An O atom (bonded to 2 In and 2 Zn; 3.63 Å from the defect) at an O vacancy holding two H (charge +2; as one H on metal and a hydroxyl; the missing O was bonded to 3 In and 1 Zn; nearest metals In at 2.0 Å, Zn at 2.3 Å, In at 2.4 Å, In at 2.8 Å and Zn at 2.8 Å) in amorphous In-Ga-Zn oxide (In:Ga:Zn = 2:1:3) was studied in HSE06 on r2SCAN geometries (remark: such values missed their lab check; a learned potential made the glass), where its quadrupole coupling C_Q of ¹⁷O equals -2.58 MHz.

An O atom (bonded to 1 In, 1 Ga and 1 Zn; to 1 In, 1 Ga and 2 Zn without the defect; 1.49 Å from the defect) at an O vacancy with one H 4.3 Å away (charge +1; as H on metal; the missing O was bonded to 2 In and 1 Ga; the metals nearest to the vacant site are Ga at 1.9 Å, In at 2.4 Å, In at 2.9 Å, Zn at 3.3 Å and Zn at 4.0 Å) in amorphous InGaZnO4 of low density (4.75 g/cm³) was studied in LAK on r2SCAN geometries (remark: such values missed their lab check; a learned potential made the glass), where its quadrupole coupling C_Q of ¹⁷O equals 4.29 MHz.

Within r2SCAN, an O atom (bonded to 3 In and 1 Ga at 1.89 to 2.37 Å) in amorphous In-Ga oxide (In:Ga = 1:1) (defect-free, quenched sample 8) (remark: such values missed their lab check; a learned potential made the glass) is found to have a quadrupole coupling C_Q of ¹⁷O of -2.30 MHz and a field-gradient asymmetry η of 0.38.

Within LAK on r2SCAN geometries, an O atom (bonded to 1 In and 2 Ga; 3.24 Å from the defect) at an O vacancy holding two H (charge 0; as two H on metals; the missing O was bonded to 1 In and 2 Ga; nearest metals Ga at 2.0 Å, In at 2.0 Å, Ga at 2.4 Å, Ga at 3.0 Å and Ga at 3.2 Å) in indium gallium oxide (amorphous, 1 In per 5 Ga) (remark: such values missed their lab check; a learned potential made the glass) is found to have a quadrupole coupling C_Q of ¹⁷O of 5.74 MHz.

An O atom (bonded to 2 In and 1 Ga at 1.90 to 2.11 Å) in amorphous 2:1:2 indium-gallium-zinc oxide (defect-free, quenched sample 7) was studied in HSE06 on r2SCAN geometries (remark: such values missed their lab check; a learned potential made the glass), where its quadrupole coupling C_Q of ¹⁷O equals 4.38 MHz.

An O atom (bonded to 2 In and 1 Zn; 2.80 Å from the defect) at interstitial H (charge -1; as H on metal; nearest metals Zn at 1.6 Å, Zn at 1.7 Å, In at 2.8 Å, Zn at 2.8 Å and Zn at 3.3 Å) in indium zinc oxide (amorphous, 1 In per 2 Zn) was studied in r2SCAN (remark: such values missed their lab check; a learned potential made the glass; usually not the lowest form at this charge), where its quadrupole coupling C_Q of ¹⁷O equals 5.28 MHz and its field-gradient asymmetry η equals 0.38.

Within LAK on r2SCAN geometries, an O atom (bonded to 1 In, 2 Ga and 1 Zn; 2.93 Å from the defect) at interstitial H (charge -1; as H on metal; nearest metals In at 1.8 Å, Ga at 2.0 Å, Zn at 2.0 Å, Ga at 2.8 Å and Ga at 3.1 Å) in amorphous 3:2:1 indium-gallium-zinc oxide (remark: such values missed their lab check; a learned potential made the glass; usually not the lowest form at this charge) is found to have a quadrupole coupling C_Q of ¹⁷O of 2.27 MHz.

Within HSE06 on r2SCAN geometries, an O atom (bonded to 4 In; 2.94 Å from the defect) at an O vacancy (charge 0; the missing O was bonded to 3 In; nearest metals In at 1.6 Å, In at 2.0 Å, In at 2.4 Å, Zn at 3.1 Å and In at 3.5 Å) in indium zinc oxide (amorphous, 2 In per 1 Zn) (remark: such values missed their lab check; a learned potential made the glass) is found to have a quadrupole coupling C_Q of ¹⁷O of 2.33 MHz.